DFT results

Calculations on the reaction Mo(CO)6 → Mo(CO)5* + CO at a full inhibitor layer of octylphosphonic acid (bound by OctPO3H2 + NH2* → PC8H18O3* + NH3; 4.3 per nm²) on amorphous Si₃N₄, surface groups: 4.3 NH₂/nm² + 4.3 NH/nm² (A = 1.16 nm² per cell) with HSE06-D3(BJ)//r²SCAN+rVV10 (remark: not checked against measurements; from a constrained structure, not a true saddle; its edge-sharing tetrahedra may be unusually reactive; one patch of a glass that a learned potential made; other bonds change too; the slab has a lower form) yield a transition-state energy relative to the separated reactants of 8.32 eV, an energy barrier with respect to the adsorbed state of 8.84 eV and a ΔE‡ shift of the TS level by the inhibitor (inhibited − uninhibited, best site on each) of 7.83 eV. With optB88-vdW//r²SCAN+rVV10, we obtain for the reaction InMe3 → InMe2* + Me* (InMe3 = trimethylindium) at a full inhibitor layer of aniline (bound by aniline → C6H6N* + ½ H2; 4.5 per nm²), less one molecule per cell, on clean TiN(100) (A = 1.78 nm² per cell) (remark: not checked against measurements; its electronic state is in doubt) a transition-state energy relative to the separated reactants of -0.02 eV, an energy barrier with respect to the adsorbed state of 1.03 eV and a ΔE‡ shift of the TS level by the inhibitor (inhibited − uninhibited, best site on each) of 0.65 eV. With transition-state theory on rev-vdW-DF2//r²SCAN+rVV10, we obtain for the reaction [C5H7O2]* + MoCp2H2 → H* + [C5H7O2]MoH(C5H5)2* (MoCp2H2 = bis(cyclopentadienyl)dihydridomolybdenum) at a full inhibitor layer of acetylacetone (enol) (bound by Hacac → C5H7O2* + ½ H2; 2.7 per nm²) on bare W(110) surface (surface cell area 1.48 nm², p = 10 Pa) (remark: not checked against measurements; from a constrained structure, not a true saddle; with estimated vibrations) a log10 of the forward rate constant from the adsorbed state (s⁻¹) at 250 °C of -40.3. With transition-state theory on optB88-vdW//r²SCAN+rVV10, we obtain for the reaction [C8H17S]* + Hf(NMe2)4 → NMe2* + [C8H17S]Hf(NMe2)3 (Hf(NMe2)4 = tetrakis(dimethylamido)hafnium) at a full inhibitor layer of 1-octanethiol (bound by OctSH → C8H17S* + ½ H2; 5.7 per nm²), less one molecule per cell, on bare Ru(0001) surface (surface cell area 1.57 nm², p = 10 Pa) (remark: not checked against measurements; from a constrained structure, not a true saddle; the reference layer relaxed to a lower form; with estimated vibrations) a log10 of the forward rate constant from the adsorbed state (s⁻¹) at 250 °C of -37.8. Calculations on the reaction HfCp(NMe2)3 → Hf(C5H5)(NMe2)2* + NMe2* (HfCp(NMe2)3 = (cyclopentadienyl)tris(dimethylamido)hafnium) on amorphous HfO₂ with a surface F density of 6.7 nm⁻² (surface cell area 1.19 nm², p = 10 Pa) with transition-state theory on r²SCAN+rVV10 (remark: this method missed its lab check on sticking probabilities; a higher saddle may lie on the way; no saddle was found; one patch of a glass that a learned potential made; the slab has a lower form) yield a log10 of forward reaction events per site per second at 250 °C, disregarding the reverse reaction of 4.1. With rev-vdW-DF2//r²SCAN+rVV10, we obtain for the reaction [C4H7O2]* + HfCl4 → Cl* + [C4H7O2]HfCl3* at a full inhibitor layer of butanoic acid (bound by nPrCOOH → C4H7O2* + ½ H2; 6.1 per nm²), less one molecule per cell, on bare Cu(111) surface (A = 1.48 nm² per cell) (remark: not checked against measurements; the top may be a constrained point on the way into the layer) a transition-state energy relative to the separated reactants of 0.82 eV. With transition-state theory on r²SCAN+rVV10, we obtain for the reaction C4H9S* → C4H8 + S* + H* at a full inhibitor layer of butanethiol (bound by BuSH → C4H9S* + ½ H2; 5.0 per nm²) on Mo(110) with a (2×1) array of threefold-coordinated O adatoms at a coverage of 0.5 ML (A = 1.82 nm² per cell) (remark: this method missed its lab check on layers' densities and losses; the loss may only thin the layer; with estimated vibrations) a log10(net TOF / s⁻¹) at 150 °C, without competing reactions of -3.2, a log10(net TOF / s⁻¹) at 250 °C, without competing reactions of -0.1, a log10(net TOF / s⁻¹) at 350 °C, without competing reactions of 2.0 and a log10(net TOF / s⁻¹) at 450 °C, without competing reactions of 3.5. With transition-state theory on HSE06-D3(BJ)//r²SCAN+rVV10, we obtain for (1,3-cyclohexadiene)(p-cymene)ruthenium adsorbed on model native oxide of Mo: a-MoO₃, 4.1 OH nm⁻² (A = 1.46 nm² per cell) (remark: not checked against measurements; one patch of a glass that a learned potential made) an Arrhenius Ea for molecular desorption at 250 °C of 1.62 eV, a log10 of the first-order rate constant for molecular desorption in s⁻¹ at 150 °C of -0.6, a log10 of the first-order rate constant for molecular desorption in s⁻¹ at 250 °C of 3.1, a log10 of the first-order rate constant for molecular desorption in s⁻¹ at 350 °C of 5.6 and a log10 of the first-order rate constant for molecular desorption in s⁻¹ at 450 °C of 7.4. Calculations on the reaction MoCl5 → MoCl4* + Cl* at a full inhibitor layer of bis(dimethylamino)dimethylsilane (bound by SiMe2(NMe2)2 → SiC4H12N* + C2H6N*; 1.3 per nm²) on bare C54 TiSi₂(001) surface (surface cell area 1.57 nm², p = 10 Pa) with transition-state theory on r²SCAN+rVV10 (remark: not checked against measurements; from a constrained structure, not a true saddle; the inhibitors move aside, over an unknown barrier; the slab has a lower form; with estimated vibrations) yield an Arrhenius activation energy of the surface reaction starting from the adsorbed state at 400 °C of 0.26 eV, a log10 of the pre-exponential factor for the reaction from the adsorbed state in s⁻¹ at 400 °C of 13.2, a log10 of the forward rate constant from the adsorbed state (s⁻¹) at 400 °C of 11.2 and a log10 of forward reaction events per site per second at 400 °C, disregarding the reverse reaction of 4.1. Calculations on HfCl4 adsorbed on a full inhibitor layer of (dimethylamino)dimethyl(3,3,3-trifluoropropyl)silane (bound by SiMe2(C2H4CF3)(NMe2) + H* → SiC5H10F3* + C2H7N; 2.1 per nm²) on amorphous SiO2 with 4.1 OH per nm² (1.45 nm² cell) with HSE06-D3(BJ)//r²SCAN+rVV10 (remark: not checked against measurements; one patch of a glass that a learned potential made; the slab has a lower form) yield a molecular ΔE_ads (negative for binding) of -0.63 eV. Calculations on bis(ethylcyclopentadienyl)ruthenium adsorbed on a full inhibitor layer of trimethoxy(propyl)silane (bound by Si(nPr)(OMe)3 → SiC6H15O3* + ½ H2; 1.4 per nm²) on bare Co(0001) surface (A = 1.47 nm² per cell) with transition-state theory on optB88-vdW//r²SCAN+rVV10 (remark: not checked against measurements; the inhibitors move aside, over an unknown barrier; with estimated vibrations) yield an Arrhenius Ea for molecular desorption at 250 °C of 1.04 eV, a log10 of the first-order rate constant for molecular desorption in s⁻¹ at 150 °C of 5.8, a log10 of the first-order rate constant for molecular desorption in s⁻¹ at 250 °C of 8.2 and a log10 of the first-order rate constant for molecular desorption in s⁻¹ at 350 °C of 9.8. With transition-state theory on ωB97M-V//r²SCAN+rVV10, we obtain for the reaction [C6H5N]H* + Hf(NMe2)4 → [C6H5N]Hf(NMe2)3* + HNMe2 (Hf(NMe2)4 = tetrakis(dimethylamido)hafnium) at a full inhibitor layer of aniline (bound by aniline + OH* → C6H6N* + H2O; 3.3 per nm²), less one molecule per cell, on OH-terminated hexagonal La₂O₃(0001) at a coverage of 10.0 OH nm⁻² (surface cell area 1.20 nm², p = 10 Pa) (remark: not checked against measurements; the slab has a lower form; the surface has many forms, and lower ones may exist; with estimated vibrations) a log10(net TOF / s⁻¹) at 150 °C, without competing reactions of -8.3, a log10(net TOF / s⁻¹) at 250 °C, without competing reactions of -7.6 and a log10(net TOF / s⁻¹) at 350 °C, without competing reactions of -7.1. With transition-state theory on optB88-vdW//r²SCAN+rVV10, we obtain for the reaction EtOH → OEt* + H* (by O-H scission; EtOH = ethanol) on wurtzite-type CoO(0001) surface with a bridging OH coverage of 5.7 nm⁻² (model of the native oxide of Co) (surface cell area 1.40 nm², p = 10 Pa) (remark: r2SCAN+rVV10 missed its lab check on sticking probabilities; includes a rearrangement of the surface; no saddle was found; the product can fall back, so it assumes a further step that takes 1 s; this method nearly closes the oxide's gap) a log10(net TOF / s⁻¹) at 150 °C, without competing reactions of 2.4, a log10(net TOF / s⁻¹) at 250 °C, without competing reactions of -0.6, a log10(net TOF / s⁻¹) at 350 °C, without competing reactions of -2.6 and a log10(net TOF / s⁻¹) at 450 °C, without competing reactions of -4.1.